Crystal & Symmetry & System & Functional & Remark & Result \\
\hline
AlSb & F-43m & (110) surface, 4.4 Å film & r2SCAN & - & surface energy 0.54 J/m² \\
AgAu2 & Immm & (010) surface, 10.2 Å film & LDA & - & mean density of states in a window of roughly ±0.2 eV centred on E$_F$ 0.271 states/eV per atom \\
rutile GeO2 & P42/mnm & neutral O vacancy, 24-atom cell & PBEsol & - & average nearest-neighbor outward relaxation at the defect site -0.053 Å; maximum host-atom displacement 0.112 Å \\
face-centered cubic Co (111) surface & - & thickness t = 12.2 Å & PBEsol & - & magnetic moment per atom 1.68 Bohr magnetons per atom \\
tetragonal KAgTe & P4/nmm, No. 129 & neutral silver vacancy (V$_\text{Ag}$), 24-atom supercell, referenced to the pure elements & PET-OMat-S (machine-learned potential) & - & defect formation enthalpy ΔH$_f$ 0.36 eV \\
monoclinic ordered Zr$_{0.5}$Ti$_{0.5}$GeSi & C2, No. 5 & - & PBEsol & - & mean atomic volume 15.9 Å³ per atom \\
trigonal ordered AlP$_{0.25}$As$_{0.5}$Sb$_{0.25}$ & P3m1, No. 156 & neutral arsenic vacancy (V$_\text{As}$) (site 1 of 2), periodic cell with 32 atoms & PBE & - & calculated energy separation between the highest filled and lowest empty states 0.000 eV \\
MnP-type PdSi (010) surface & Pnma, No. 62 & thickness t = 6.9 Å & WC & doubtful: it includes the strain energy of another functional's geometry & surface energy 1.50 J/m² \\
rhombohedral ordered In$_{0.5}$Ga$_{0.5}$AlO$_3$ & R3, No. 146 & - & PBEsol & - & calculated max. energy gap near E$_F$ 2.941 eV; calculated energy separation between the highest filled and lowest empty states 2.941 eV \\
CrSi2-type NbGe$_2$ (0001) surface & - & thickness t = 4.5 Å & PBE+rVV10L & - & workfunction 4.34 eV \\
orthorhombic ordered HgSe$_{0.5}$Te$_{0.5}$ & Pmc2$_1$, No. 26 & - & PBEsol & - & cell parameter a 4.479 Å; cell length b 7.739 Å; unit cell dimension c 7.338 Å; ρ 7.935 g/cm³; mean nearest-neighbour (NN) spacing 2.705 Å; shortest interatomic distance d$_{min}$ 2.662 Å \\
TiGeSi & - & (001)-oriented film, ~9 Å thick, indexed on the ordered crystal's axes, outermost Ge replaced by C & PBEsol & - & mean density of states in a window of roughly ±0.2 eV centred on E$_F$ 0.452 states/eV per atom \\
TiNI & - & sheet & LDA & - & electron affinity χ 5.48 eV \\
orthorhombic Fe$_2$PtNi (110) surface & Pmmm, No. 47 & thickness t = 8.5 Å & EAM (force field) & - & surface energy 2.13 J/m² \\
pyrite-type MgTe2 & Pa-3 & (111) surface, 8.2 Å film & LAK & - & workfunction 4.88 eV \\
cubic ordered Al$_{0.75}$Ga$_{0.25}$P & P$\bar{4}$3m, No. 215 & neutral phosphorus vacancy (V$_\text{P}$), 32-atom supercell, referenced to the pure elements & PBEsol & doubtful & defect formation enthalpy ΔH$_f$ 3.98 eV \\
NiSi & - & (001)-oriented film, roughly 11 Å in thickness, outermost Si sites occupied by Al & PBEsol & - & workfunction 4.04 eV \\
tetragonal LiFeP (100) surface & P4/nmm, No. 129 & thickness t = 9.2 Å & PBEsol & doubtful & mean nearest-neighbour (NN) spacing 2.314 Å; vertical distance between the film's topmost and bottommost nuclei 7.343 Å; shortest interatomic distance d$_{min}$ 2.130 Å \\
orthorhombic TiTaSi$_4$ & F222, No. 22 & titanium-site scandium (Sc$_\text{Ti}$), sublattice concentration 1/6 & PBEsol & - & mean density of states in a window of roughly ±0.4 eV centred on E$_F$ 0.262 states/eV per atom \\
tetragonal TiGeO$_4$ (001) surface & I4$_1$/a, No. 88 & thickness t = 7.7 Å & HSE06 & - & calculated smallest direct gap 4.525 eV \\
tetragonal FeIn$_2$S$_4$ & I4$_1$/amd, No. 141 & sulfur-site chlorine (Cl$_\text{S}$), sublattice concentration 1/16 & PW91 & doubtful: it includes the strain energy of another functional's geometry & substitution energy E$_{sub}$ -0.50 eV \\
MgZnO2 & P4/mmm & (110) surface, 8.6 Å film & r2SCAN & - & electron affinity χ 3.01 eV \\
trigonal WAlN$_2$ & P3m1, No. 156 & - & PBEsol & - & B$_0$ 255 GPa \\
tetragonal SnCSi$_6$ & P$\bar{4}$2m, No. 111 & silicon-site antimony (Sb$_\text{Si}$) (next to 1 C), sublattice concentration 1/24 & r2SCAN & - & mean density of states in a window of roughly ±0.4 eV centred on E$_F$ 0.157 states/eV per atom \\
ThCu2Si2 & P4/nmm & (100) surface, 8.2 Å film & r2SCAN+SOC & - & workfunction 4.10 eV \\
tetragonal ordered Sc$_{0.5}$Al$_{0.25}$Ga$_{0.25}$N & P4/mmm, No. 123 & - & PBE0 & - & calculated max. energy gap near E$_F$ 1.994 eV; calculated energy separation between the highest filled and lowest empty states 1.994 eV \\
cubic Hf$_4$C$_3$N & Pm$\bar{3}$m, No. 221 & neutral carbon vacancy (V$_\text{C}$), periodic cell with 32 atoms & revTPSS & - & mean density of states in a window of roughly ±0.4 eV centred on E$_F$ 0.197 states/eV per atom \\
Li3SrGaTe4 & P-43m & neutral Te vacancy, 36-atom cell & PBE & - & average nearest-neighbor outward relaxation at the defect site 0.451 Å; maximum host-atom displacement 1.209 Å \\
L10 NiZn & P4/mmm & (110) surface, 5.8 Å film & PBE & - & surface energy 1.57 J/m² \\
rock-salt RbF (001) surface & Fm$\bar{3}$m, No. 225 & thickness t = 17.2 Å & SCAN & - & VBM depth below vacuum 6.06 eV \\
SnGe & P-3m1 & P substituting for Ge, 1 in 18 & PBEsol & - & substitution energy E$_{sub}$ 0.50 eV \\
cubic Ge$_7$C & P$\bar{4}$3m, No. 215 & - & PET-OMAD-S (machine-learned potential) & - & VRH shear modulus G 43.21 GPa; Young's modulus (Voigt–Reuss–Hill average) 110.2 GPa; maximum phonon frequency at Γ (simulation cell) 509.2 cm^-1; mixing energy relative to C and Ge in the Fd$\bar{3}$m structure 263.8 meV atom⁻¹; Voigt-Reuss-Hill Poisson ratio ν$_{VRH}$ 0.275; estimated Vickers hardness (empirical correlation) 6.525 GPa \\